Simulation summary

SevenNet-0 (machine-learned potential) predicts that Hf6NO (R-3) has a lowest zone-center optical phonon frequency (negative if imaginary) of 65.65 cm^-1.
MACE-MPA-0 (machine-learned potential) gives tetragonal BeCa3N2O (P4/mmm) a lowest zone-center optical phonon frequency (negative if imaginary) of 125.6 cm^-1.
MACE-MPA-0 (machine-learned potential) predicts that tetragonal Mo5VSi2 (P-4m2) has a lowest zone-center optical phonon frequency (negative if imaginary) of 134.4 cm^-1.
PET-OMat-S (machine-learned potential) gives Cu2NiAl3 (P4/mmm) a lowest zone-center optical phonon frequency (negative if imaginary) of 117.7 cm^-1.
r²SCAN gives L10 NiFe (P4/mmm) (+2.25% uniaxial strain along [110]) a lowest zone-center optical phonon frequency (negative if imaginary) of 203.9 cm^-1.
r²SCAN gives tetragonal Np (P4/nmm) (under biaxial strain of +1.2% in the (001) plane) a lowest zone-center optical phonon frequency (negative if imaginary) of 81.79 cm^-1.
PET-OMat-S (machine-learned potential) gives tetragonal PtCoTi6 (I4/mmm) a lowest zone-center optical phonon frequency (negative if imaginary) of 98.43 cm^-1.
SevenNet-l3i5+D3(BJ) (machine-learned potential) predicts that tetragonal Be2Zn3S4Se (I-4m2) has a lowest zone-center optical phonon frequency (negative if imaginary) of 70.77 cm^-1.
MACE-MPA-0 (machine-learned potential) predicts that tetragonal ZnCu3Ni4 (I4/mmm) has a lowest zone-center optical phonon frequency (negative if imaginary) of 87.25 cm^-1.
GGA-PBEsol predicts that rhombohedral Ag3Na2FrSb2 (R-3m) has a lowest zone-center optical phonon frequency (negative if imaginary) of 46.29 cm^-1.
GGA-PBEsol predicts that rhombohedral PbCdSSe (R3m) has a lowest zone-center optical phonon frequency (negative if imaginary) of 64.73 cm^-1.
HSE gives tetragonal AlCdPd2Sr (I-4m2) a lowest zone-center optical phonon frequency (negative if imaginary) of 70.16 cm^-1.
PET-OMat-S (machine-learned potential) predicts that monoclinic NiPtZr2 (P21/m) has a lowest zone-center optical phonon frequency (negative if imaginary) of 68.00 cm^-1.
EAM (force field) predicts that cubic W3Ag (Fm-3m) has a lowest zone-center optical phonon frequency (negative if imaginary) of 152.3 cm^-1.
PET-OMAD-S (machine-learned potential) predicts that orthorhombic SnPdZr (Pnma) has a lowest zone-center optical phonon frequency (negative if imaginary) of 58.73 cm^-1.
GGA-PBEsol predicts that orthorhombic PtPdRhZr (Pmmm) has a lowest zone-center optical phonon frequency (negative if imaginary) of 132.6 cm^-1.